| crystal | case | theory | remark | result |
|---|---|---|---|---|
| gaseous YCp2(tBu) | - | PBE0-D3(BJ) | - | shortest Y-C distance, centre to ligand 2.396 angstrom; longest Y-C bond length, centre to ligand 2.646 angstrom; partial charge on the central Y from IAO population analysis 1.21 e; Q_Bader of the central Y 1.93 e |
| gaseous Y(MeCp)3⁻ | doublet, anion of: tris(methylcyclopentadienyl)yttrium | ωB97X-D3(BJ) | more diffuse functions might bind the anion more | minimum Y–C distance between central atom and ligand 2.679 angstrom; center-to-ligand d_max(Y–C) 2.750 angstrom; smallest MeCp-Y-MeCp angle 120 degrees; largest MeCp-Y-MeCp angle 121 degrees |
| gaseous Y(EtCp)3⁻ | doublet, anion of: tris(ethylcyclopentadienyl)yttrium | ωB97X-D3(BJ) | more diffuse functions might bind the anion more | minimum Y–C distance between central atom and ligand 2.684 angstrom; center-to-ligand d_max(Y–C) 2.710 angstrom; EtCp-Y-EtCp angle 120 degrees |
| gaseous Y(MeCp)3 | name: tris(methylcyclopentadienyl)yttrium | ωB97X-D3(BJ) | - | minimum Y–C distance between central atom and ligand 2.634 angstrom; center-to-ligand d_max(Y–C) 2.691 angstrom; MeCp-Y-MeCp angle 120 degrees |
| gaseous YCp2Cl | - | PBE0-D3(BJ) | - | shortest Y-C distance, centre to ligand 2.610 angstrom; longest Y-C bond length, centre to ligand 2.623 angstrom; r(Y-Cl) between the central atom and the ligand 2.498 angstrom; partial charge on the central Y from IAO population analysis 1.25 e; Q_Bader of the central Y 1.99 e |
| gaseous YCp2(vinyl) | - | PBE0-D3(BJ) | - | shortest Y-C distance, centre to ligand 2.321 angstrom; longest Y-C bond length, centre to ligand 2.635 angstrom; partial charge on the central Y from IAO population analysis 1.21 e; Q_Bader of the central Y 1.95 e |